Calculated properties

## α-Al2O3 (R-3c), C on Al's site next to C on O's site, charge 0, spin 1/2, about C1 symmetry, nucleus: O with 4 Al at 1.86 to 1.98 Å, 2.78 Å from the atom with the most spin
HSE06 results
¹⁷O A-tensor eigenvalue of smallest magnitude: -9.95 MHz
intermediate-magnitude principal value of the ¹⁷O hyperfine tensor: -10.0 MHz
principal component of A(¹⁷O) with the largest absolute value: -28.2 MHz
core contribution to the ¹⁷O Fermi contact term: 4.62 MHz

## cubic yttria, substitutional Ti impurity at the Y site (Ti(Y)), charge +2, spin 1/2, on the Y site with 6 O at a mean 2.28 Å, about C1 symmetry, nucleus: O with 1 Ti at 1.96 Å and 3 Y at 2.39 to 2.53 Å, 2.94 Å from the atom with the most spin
HSE06 results
¹⁷O A-tensor eigenvalue of smallest magnitude: 1.79 MHz
intermediate-magnitude principal value of the ¹⁷O hyperfine tensor: 1.80 MHz
principal component of A(¹⁷O) with the largest absolute value: -17.6 MHz
core contribution to the ¹⁷O Fermi contact term: 5.48 MHz

## rutile tin dioxide (P4_2/mnm), substitutional Co impurity at the Sn site (Co(Sn)), charge +1, spin 1, about C2v symmetry, nucleus: O with 1 Co at 1.99 Å and 2 Sn at 2.28 Å, 1.99 Å from the atom with the most spin
HSE06 results
remark: the ground state is unsure
¹⁷O A-tensor eigenvalue of smallest magnitude: 35.3 MHz
intermediate-magnitude principal value of the ¹⁷O hyperfine tensor: 35.8 MHz
principal component of A(¹⁷O) with the largest absolute value: -157 MHz
core contribution to the ¹⁷O Fermi contact term: 55.5 MHz

## β-Ga2O3 (C2/m), Sr on Ga's site, charge +2, spin 3/2, on the Ga site with 6 O at a mean 2.00 Å, about Cs symmetry, nucleus: O with 3 Ga at 1.92 to 2.07 Å, 5.18 Å from the atom with the most spin
HSE06 results
remark: a lower, rearranged state exists; a state with opposed spins is lower; the ground state is unsure
¹⁷O A-tensor eigenvalue of smallest magnitude: -4.45 MHz
intermediate-magnitude principal value of the ¹⁷O hyperfine tensor: -4.53 MHz
principal component of A(¹⁷O) with the largest absolute value: -74.7 MHz
core contribution to the ¹⁷O Fermi contact term: 20.2 MHz

## monoclinic HfO2 (P21/c), Zr on Hf's site next to a vacancy of O, charge -1, spin 1/2, on the O site with 4 Hf at a mean 2.20 Å, about C1 symmetry, nucleus: O with 2 Hf at 2.00 to 2.08 Å and 1 Zr at 2.12 Å, 2.12 Å from the atom with the most spin
HSE06 results
¹⁷O A-tensor eigenvalue of smallest magnitude: 2.42 MHz
intermediate-magnitude principal value of the ¹⁷O hyperfine tensor: 2.78 MHz
principal component of A(¹⁷O) with the largest absolute value: -7.50 MHz
core contribution to the ¹⁷O Fermi contact term: 2.01 MHz

## B4 zinc oxide, substitutional Mg impurity at the Zn site adjacent to a substitutional Li impurity at the Zn site (Mg(Zn)–Li(Zn)), charge 0, spin 1/2, about Cs symmetry, nucleus: O with 3 Zn at 2.01 to 2.02 Å, with the most spin
HSE06 results
¹⁷O A-tensor eigenvalue of smallest magnitude: 64.8 MHz
intermediate-magnitude principal value of the ¹⁷O hyperfine tensor: 64.9 MHz
principal component of A(¹⁷O) with the largest absolute value: -270 MHz
core contribution to the ¹⁷O Fermi contact term: 96.5 MHz

## MgO (Fm-3m), Cd on Mg's site, charge +1, spin 1/2, about D2h symmetry, nucleus: O with 6 Mg at 2.07 to 2.12 Å, 2.94 Å from the atom with the most spin, mean of 4 alike
HSE06 results
¹⁷O A-tensor eigenvalue of smallest magnitude: 0.84 MHz
intermediate-magnitude principal value of the ¹⁷O hyperfine tensor: 0.88 MHz
principal component of A(¹⁷O) with the largest absolute value: -3.55 MHz
core contribution to the ¹⁷O Fermi contact term: 1.15 MHz

## ordered Hf0.5Zr0.5O2 (Pc), missing O atom adjacent to a substitutional Sc impurity at the Hf site (v(O)–Sc(Hf)), polar orthorhombic phase, Hf and Zr in alternate (001) planes, charge 0, spin 1/2, on the O site with 2 Hf and 1 Zr at a mean 2.11 Å, about C1 symmetry, nucleus: O with 2 Zr at 2.05 to 2.16 Å and 1 Hf at 2.10 Å, 4.84 Å from the atom with the most spin
HSE06 results
¹⁷O A-tensor eigenvalue of smallest magnitude: -5.86 MHz
intermediate-magnitude principal value of the ¹⁷O hyperfine tensor: -5.96 MHz
principal component of A(¹⁷O) with the largest absolute value: -14.7 MHz
core contribution to the ¹⁷O Fermi contact term: 2.12 MHz

## monoclinic zirconium dioxide, substitutional Ir impurity at the Zr site (Ir(Zr)), charge +1, spin 1, about C1 symmetry, nucleus: O with 1 Ir at 1.98 Å and 3 Zr at 2.22 to 2.39 Å, 1.98 Å from the atom with the most spin
HSE06 results
remark: the ground state is unsure
¹⁷O A-tensor eigenvalue of smallest magnitude: 6.16 MHz
intermediate-magnitude principal value of the ¹⁷O hyperfine tensor: -9.12 MHz
principal component of A(¹⁷O) with the largest absolute value: -17.7 MHz
core contribution to the ¹⁷O Fermi contact term: 8.78 MHz

## HfSiO4 (hafnium silicate) (I4_1/amd), substitutional P impurity at the Si site adjacent to a substitutional P impurity at the Si site (P(Si)–P(Si)), charge +1, spin 1/2, about C1 symmetry, nucleus: O with 1 P at 1.68 Å and 2 Hf at 2.11 to 2.19 Å, 1.68 Å from the atom with the most spin
HSE06 results
remark: this charge is never the stable one
¹⁷O A-tensor eigenvalue of smallest magnitude: -124 MHz
intermediate-magnitude principal value of the ¹⁷O hyperfine tensor: -126 MHz
principal component of A(¹⁷O) with the largest absolute value: -207 MHz
core contribution to the ¹⁷O Fermi contact term: 20.5 MHz

## rutile titanium dioxide (P4_2/mnm), substitutional Ir impurity at the Ti site (Ir(Ti)), charge +2, spin 3/2, about D2h symmetry, nucleus: O with 3 Ti at 1.93 to 2.00 Å, 4.56 Å from the atom with the most spin, mean of 8 alike
HSE06 results
¹⁷O A-tensor eigenvalue of smallest magnitude: 0.14 MHz
intermediate-magnitude principal value of the ¹⁷O hyperfine tensor: 0.22 MHz
principal component of A(¹⁷O) with the largest absolute value: -0.91 MHz
core contribution to the ¹⁷O Fermi contact term: 0.24 MHz

## tetragonal germania, substitutional W impurity at the Ge site (W(Ge)), charge +1, spin 1/2, about D2h symmetry, nucleus: O with 1 W at 1.92 Å and 2 Ge at 1.92 Å, 1.92 Å from the atom with the most spin, mean of 2 alike
HSE06 results
¹⁷O A-tensor eigenvalue of smallest magnitude: 0.22 MHz
intermediate-magnitude principal value of the ¹⁷O hyperfine tensor: 1.95 MHz
principal component of A(¹⁷O) with the largest absolute value: 4.75 MHz
core contribution to the ¹⁷O Fermi contact term: -1.70 MHz